rev-vdW-DF2 with spin-orbit coupling run on 6-layer stack of WS2 in AbA CaC AbA CaC AbA BcB stacking, stacking sequence read from the bottom up, capital letters denote anions (remark: not checked against measurements) finished: atom-averaged electrostatic potential of layer 2 minus that of layer 1 (counting from the bottom) = 67.9 mV, atom-averaged electrostatic potential of layer 3 minus that of layer 2 (counting from the bottom) = -59.1 mV, atom-averaged electrostatic potential of layer 4 minus that of layer 3 (counting from the bottom) = 59.2 mV, atom-averaged electrostatic potential of layer 5 minus that of layer 4 (counting from the bottom) = -60.2 mV, atom-averaged electrostatic potential of layer 6 minus that of layer 5 (counting from the bottom) = -68.5 mV
r²SCAN+rVV10 run on GaS 4-layer slab, AbbA/BccB/CbbC/AccA stacking, stacking sequence read from the bottom up, capital letters denote anions (remark: not checked against measurements) finished: atom-averaged electrostatic potential of layer 2 minus that of layer 1 (counting from the bottom) = -4.1 mV, interlayer charge transfer (electrons moving from layer 1 up to layer 2) = 0.49 ×10¹² cm⁻², atom-averaged electrostatic potential of layer 3 minus that of layer 2 (counting from the bottom) = 0.0 mV, interlayer charge transfer (electrons moving from layer 2 up to layer 3) = 0.00 ×10¹² cm⁻², atom-averaged electrostatic potential of layer 4 minus that of layer 3 (counting from the bottom) = 4.1 mV, interlayer charge transfer (electrons moving from layer 3 up to layer 4) = -0.49 ×10¹² cm⁻²